DFT results

Q: What does r2SCAN meta-GGA give for Cr2 K1 O8 Si2 in Cm, no. 8?
A: The theoretical density is 4.23 g cm⁻³ and the cohesive energy E_c is 5.62 eV per atom.

Task: estimate the HSE06 hybrid DFT result for Ar2LaInF6 in Fm-3m.
Answer: theoretical smallest valence-to-conduction band separation at the same k-point 8.55 eV, theoretical density 4.19 g cm⁻³ and signed distance to the hull of all other phases (positive above) 89 meV/atom

Task: estimate the HSE06 hybrid DFT result for O5 Se2 Ti2 Y2 in I4/mmm, no. 139.
Answer: theoretical energy band gap 1.28 eV

Task: estimate the r²SCAN+rVV10 result for Ni2 Rb1 Te2 in I4/mmm, no. 139 (remark: the magnetic order is undecided).
Answer: net magnetization 0.30 μB per atom

Q: What does r²SCAN+U give for La2 Mn1 Mo1 O6 in P21/c, no. 14?
A: The theoretical density is 6.56 g cm⁻³ and the signed distance to the hull of all other phases (positive above) is 8 meV/atom.

Q: What does r2SCAN meta-GGA give for F4 K2 O1 Tc1 in P4/mmm, no. 123?
A: The mean atomic volume is 17.0 Å^3/atom.

Q: What does r²SCAN+rVV10 give for Eu2 Ge1 O4 in I4/mmm, no. 139 (remark: the magnetic order is undecided)?
A: The net magnetization is 2.00 μB per atom.

Q: What does r2SCAN meta-GGA give for La3Re2O10 in C2/m?
A: The theoretical smallest valence-to-conduction band separation at the same k-point is 0.58 eV.

Q: What does GGA-PBE give for I1 Nd1 Te1 in Pmmn, no. 59?
A: The mean atomic volume is 47.4 Å^3/atom.

Task: estimate the r²SCAN+rVV10 result for Ge1 Hg2 S4 in I-4, no. 82.
Answer: first-step O2 uptake by mass 5.3 %

Task: estimate the r2SCAN meta-GGA result for Mg1 Ni5 in F-43m, no. 216.
Answer: maximum local magnetic moment 0.88 Bohr magnetons, magnetic polarization J 0.44 T, magnitude of the spin polarization at the Fermi level 70 % and energy of the lowest non-ferromagnetic order relative to the ferromagnetic state 15.7 meV per magnetic atom

Q: What does r²SCAN+U give for Cl2 Mn1 in Pn-3m, no. 224?
A: The mean atomic volume is 27.2 Å^3/atom.

Q: What does r2SCAN meta-GGA give for Co2 Nb1 O6 in P-31m, no. 162?
A: The mean atomic volume is 9.4 Å^3/atom.

Task: estimate the r²SCAN+U result for Mn1 Mo2 O4 in R-3m, no. 166.
Answer: theoretical smallest valence-to-conduction band separation at the same k-point 3.06 eV

Task: estimate the r2SCAN meta-GGA result for F6 Pb2 Sn1 in Imm2, no. 44.
Answer: theoretical density 6.84 g cm⁻³, signed distance to the hull of all other phases (positive above) 44 meV/atom and cohesive energy E_c 4.04 eV per atom

Q: What does r2SCAN meta-GGA give for Cu1 Fe3 Na2 O8 in C2/m, no. 12?
A: The E_form is -1.43 eV per atom.